compound	symmetry	case	functional	remark	total magnetic moment per cell [μ_B]	max. atomic spin moment ms [μ_B]
MnS	R-3m, No. 166	neutral Mn vacancy, 28-atom cell	PBEsol	doubtful: the moment doesn't fit the electron count, so bands are partly filled on this k-mesh	4.159	3.911
Li2NiO8W2	P-1, No. 2	neutral O vacancy (next to 2 Li, 1 Ni and 1 W), 26-atom cell	PBE	doubtful: the moment doesn't fit the electron count, so bands are partly filled on this k-mesh	2.846	1.335
monoclinic O4WZn	-	neutral W-on-Zn antisite defect, 24-atom cell	PBEsol+U	doubtful: the moment doesn't fit the electron count, so bands are partly filled on this k-mesh	1.637	0.802
CdF2	-	neutral Cd vacancy in a sheet, 36-atom cell	PBE	-	2	0.118
GeN4Si2	Pm, No. 6	C substitutional on N (site 3 of 8), 6.25% C	LDA	-	1	0.366
O2Ti	C2, No. 5	N substitutional on O (site 3 of 5), 1 in 16	PBEsol	-	1	0.559
hexagonal GeSb4Te7	P-3m1	Ti substituting for Sb (site 1 of 2), 25% Ti	r2SCAN	-	1	0.826
Cs2F3Rb	Fmmm, No. 69	Se substitutional on F (next to 2 Cs and 4 Rb), under -1.2% of biaxial strain in the (110) plane ({100} on the underlying cubic axes), 1 in 15	PBE	-	1	0.697
C2GePb	P-4m2, No. 115	neutral H in an interstitial position, 32-atom cell	PBEsol	doubtful: the moment doesn't fit the electron count, so bands are partly filled on this k-mesh	0.892	0.065
Al2NP	P3m1, No. 156	neutral P-on-Al antisite defect (3-fold site), 36-atom cell	PBE	doubtful	0.222	0.058
Al2GeSiO7	Cm	Sb substituting for Si, 1 in 4	r2SCAN	-	1	0.165
N4Sn3	P31c, No. 159	C substitutional on N (site 4 of 4), 1 in 16	r2SCAN	-	1	0.551
ordered Hf0.75Zr0.25O2	Amm2, No. 38	neutral Hf vacancy (site 1 of 2), 24-atom cell	r2SCAN	-	4	0.728
cubic BaSnO3	Pm-3m	Fe substituting for Sn, 25% Fe	PBEsol	-	4	3.206
ordered Ga0.5Al0.5As	P1, No. 1	neutral Al vacancy (site 2 of 3), 24-atom cell	revPBE+D3(BJ)	doubtful	0.140	0.076
ordered Mg0.5Zn0.5Si0.5Ge0.5O3	R3, No. 146	neutral Ge vacancy, 40-atom cell	revPBE	-	4	0.546